- Pt₂S₃Se₃Ti [Cm]: r2SCAN+D3(BJ) mean distance from the Ti site to its 6 nearest neighbours 2.514 Å